Calculated properties

Within HSE06+D3(BJ), copper at the beryllium position in monoclinic Be2Cl3I (Cm) (1 out of 12) (remark: doubtful: it includes the strain energy of another functional's geometry) is found to have a substitution energy of 2.80 eV.
A free-standing 2D crystal of orthorhombic ErSCl (Pmmn) (2-layer slab) was studied in PET-OMat-S+D3(BJ) (machine-learned potential), where its energy of cleavage equals 0.28 J/m^2.
Within r2SCAN+rVV10, the (100) facet of tetragonal rubidium tetrachlorochromate(II) (I4/mmm) (9.9 Å thick layer) (remark: doubtful: it includes the strain energy of another functional's geometry) is found to have a specific surface energy of 0.28 J/m^2.
Within HSE06 hybrid DFT, the (100) surface of K4H3F (I4/mmm) (5.5 Å film) is found to have a distance between the top and bottom atomic planes of the slab of 2.875 angstrom and a shortest nearest-neighbor distance of 2.643 angstrom.
Within DFT (PBEsol), a (001)-oriented slab of Ni2PtCo3 (approximately 10 Å thick, with Ru on the outermost Co sites) is found to have a degree of spin polarisation around EF of -27.88 % and a largest local magnetic moment (spin contribution) of 1.768 Bohr magnetons.
Within DFT (PBEsol), rhombohedral Sr2CsO6I (R3) is found to have an elastic stiffness c44 of 20.45 GPa, a VRH Poisson's ratio of 0.346, a longitudinal wave velocity of the polycrystalline aggregate of 4.283 km s⁻¹, a polycrystalline transverse sound velocity of 2.079 km s⁻¹ and a Debye temperature from elastic constants of 266.2 K.
Within r2SCAN meta-GGA, monoclinic TiZr2C2(010) surface (C2/m) (4.7 Å thick layer) is found to have a WF of 3.51 eV.
Silver at the calcium position in infinite-layer CuCaO2 (1 out of 8) was studied in SOGGA, where its substitution energy equals 6.62 eV.
TiVC (R3m) was studied in PET-OMAD-S (machine-learned potential), where its elastic stiffness c44 equals 25.66 GPa, its VRH Poisson's ratio equals 0.373, its longitudinal wave velocity of the polycrystalline aggregate equals 6.752 km s⁻¹, its polycrystalline transverse sound velocity equals 3.040 km s⁻¹ and its Debye temperature from elastic constants equals 450.2 K.
monoclinic InPt2Ba2 (C2/c) was studied in DFT (PBEsol), where its Debye temperature from elastic constants equals 172.8 K.
A neutral silicon vacancy (site 6 of 11) in monoclinic Si11C3 (Cm) (C-rich environment, 42 atoms per supercell) was studied in r2SCAN meta-GGA (remark: doubtful: a label or description may not fit the structure that was computed), where its E_form equals 1.55 eV.
tetragonal Cu2BaP4 (I4/mmm) was studied in DFT (PBEsol), where its volume equals 18.5 Å3/atom.